We ran GW (G0W0 from HSE06) on Li2PtS2 (Cmc21) and found that its computed band gap is 2.49 eV.